Calculated properties

crystal  space group  system  functional  remark  result
solid Al(C4H10NO)(tBu)2 (C4H10NO has SMILES CNCCC[O-])  -  molecular crystal, space group Pbcn, 8 formula units per primitive cell, hypothetical packing copied from the Ga analogue  r2SCAN+rVV10//rev-vdW-DF2  the same calculation in rev-vdW-DF2 missed its lab check on differences between like compounds  energy of sublimation in the static-lattice approximation 119.1 kJ/mol; ΔH_subl at 298 K (est., static energy less 2RT) 114.1 kJ/mol
H-terminated Si(001)-(2×1) under −3.0% in-plane strain  -  reaction Ge2H6(g) + H* → GeH3* + GeH4(g) (exchange with a surface group; the two bonds swap partners) at a surface Si atom, 2.22 nm² cell  transition-state theory on ωB97M-V//r2SCAN+rVV10 with a CCSD(T) cluster correction  not checked against measurements; a lower path may exist  log rate (base 10, s⁻¹ per free site) with the gas at 1 Torr as the initial state, at 400 °C -17.8; log rate (base 10, s⁻¹ per free site) with the gas at 1 Torr as the initial state, at 600 °C -13.0; log rate (base 10, s⁻¹ per free site) with the gas at 1 Torr as the initial state, at 800 °C -10.0; log rate (base 10, s⁻¹ per free site) with the gas at 1 Torr as the initial state, at 1000 °C -7.8; log10 of the rate constant in s⁻¹ from the adsorbed state at 400 °C -9.6; log10 of the rate constant in s⁻¹ from the adsorbed state at 600 °C -4.3
TiAl3 (titanium trialuminide)  I4/mmm  Fe-for-Ti substitution, rich limits set by the pure elements or spontaneous vacancies, ignoring other compounds  PBEsol on r2SCAN geometries  not checked against measurements  dissolution energy of Fe from bulk Fe (Ti-rich) 1.27 eV; dissolution energy of Fe from bulk Fe (Al-rich) -0.35 eV
rock salt Al0.67Sc0.33N with Ca on 2.08% of the cation sites and Hf on 2.08% of the cation sites  -  stress-free, one quasi-random Al30Sc16HfCaN48 cell  GGA-PBEsol  the same calculation in r2SCAN+rVV10 missed its lab check  energy difference from the wurtzite phase, E − E_wurtzite 34.7 meV per formula unit